Simulation summary

| crystal | symmetry | case | functional | maximum atomic displacement in the host lattice [angstrom] |
|---|---|---|---|---|
| AuPd | R-3m, no. 166 | neutral O interstitial (O_i), under +0.8% of biaxial strain in the (0001) plane ({111} on the underlying cubic axes), 32-atom cell | PBEsol | 0.278 |